Computed values

ScAlTa2O8 (space group P2/m); r²SCAN; hole mass (harmonic mean over directions) 1.869 m_e
ScGa2N3 (space group Imm2); vdW-DF-C09 (remark: doubtful); hole mass (harmonic mean over directions) 1.305 m_e
SnPb4Se2Te3 (space group R3m); TASK; hole mass (harmonic mean over directions) 0.172 m_e
Cd2Mg3S3Se2 (space group R3m); MS0; hole mass (harmonic mean over directions) 0.504 m_e
C3S (Ca3SiO5) (space group P-43m); r2SCAN+D4 (remark: doubtful); hole mass (harmonic mean over directions) 2.349 m_e
Ba2Te2SeS (space group P1); r²SCAN (remark: doubtful: the k-mesh, or the interpolation on it, may be too coarse); hole mass (harmonic mean over directions) 1.241 m_e; energy of mixing from Ba2Se3S and Ba2Te3S in the P1 structure 13.96 meV/atom
CsGeTeS2 (space group P1); HSE (remark: doubtful); hole mass (harmonic mean over directions) 0.827 m_e
Cs3KPt2H4 (space group P-4m2); MGGAC; hole mass (harmonic mean over directions) 2.864 m_e
Ga3ScO6 (space group R-3); mTASK; hole mass (harmonic mean over directions) 1.744 m_e
CsNa2CuO2 (space group I4/mmm); WC (remark: doubtful); hole mass (harmonic mean over directions) 2.660 m_e
CsSnH (space group Ama2); GGA-PBEsol; hole mass (harmonic mean over directions) 1.523 m_e; shear modulus (Hill average) 6.21 GPa; Young's modulus (Hill average) 16.06 GPa; Poisson's ratio (Hill average) 0.293; longitudinal speed of sound in a polycrystal 2.221 km/s
LaPtI (space group P-3m1); MGGAC (remark: doubtful); hole mass (harmonic mean over directions) 0.929 m_e
La3Tl3SeS2Te3 (space group Cm); GGA-PBEsol; hole mass (harmonic mean over directions) 0.310 m_e; shear modulus (Hill average) 17.89 GPa; Young's modulus (Hill average) 45.65 GPa; highest zone-centre vibration of the computed cell 209.3 cm⁻¹; energy of mixing from LaTlSeTe and LaTlSTe in the R3m structure 0.311 meV/atom; Poisson's ratio (Hill average) 0.276
KNaH4N2 (space group Pm); GGA-PBEsol (remark: doubtful); hole mass (harmonic mean over directions) 2.355 m_e
Ra4SbP3H4 (space group R3m); rMS-RPBEl; hole mass (harmonic mean over directions) 0.338 m_e
ScGaAlN3 (space group P-3m1); LDA (VWN); hole mass (harmonic mean over directions) 0.621 m_e